{"formula": "AuInPdPt", "sg": "Pmm2", "case": "(110) surface plane, 9.5 Å slab", "xc": "DFT-PBE", "average nearest-neighbor distance [Å]": 2.796, "slab thickness between the outermost nuclei [Å]": 7.597, "minimum distance between any two atoms [Å]": 2.742}
{"formula": "FeNiO4Zn", "sg": "Imma", "case": "neutral oxygen vacancy defect (next to 1 Fe, 2 Ni and 1 Zn), vs. pure elements, 28 atoms/cell", "xc": "DFT-PBE", "formation energy [eV]": 3.1}
{"formula": "Cd5STe4", "sg": "R3m", "case": "(11-20) surface plane, 9.0 Å slab", "xc": "PBE+D3", "electron affinity [eV]": 3.7}
{"formula": "InAs (indium(III) arsenide)", "sg": "Pa-3", "case": "(001) surface plane, 11.1 Å slab", "experiment": "InAs (F-43m): surface energy = 0.43 J/m² (single crystal, (110) face, indentation)", "xc": "DFT-PBE", "remark": "doubtful: it includes the strain energy of another functional's geometry", "γ_surf [J/m^2]": 0.4}
{"formula": "Bi2Sb4Se3Te6", "sg": "C2/m", "case": "sheet, 1 layer", "xc": "PBE+D3(BJ)", "ionisation energy [eV]": 5.1}
{"formula": "tetragonal dimanganese arsenide", "sg": "P4/nmm", "case": "(001) surface plane, 12.6 Å slab", "xc": "DFT-r2SCAN", "electronic DOS in a window of about ±0.2 eV centered on the Fermi energy [states/eV per atom]": 0.575, "DOS spin polarization near EF [%]": -8.95, "max. atomic spin moment ms [Bohr magnetons]": 3.899}
{"formula": "BAs (boron monoarsenide)", "case": "(110) slab, ~14 Å thick, outermost As replaced by Sb", "xc": "DFT-PBEsol", "electronic DOS in a window of about ±0.2 eV centered on the Fermi energy [states/eV per atom]": 0.061}
{"formula": "Cr2GeSiTe6", "sg": "R3", "case": "tin dopant on a chromium site (site 1 of 2), 1 out of 6", "xc": "DFT-PBEsol", "remark": "doubtful: the moment doesn't fit the electron count, so bands are partly filled on this k-mesh", "total magnetization of the cell [Bohr magnetons]": 14.75, "max. atomic spin moment ms [Bohr magnetons]": 3.631}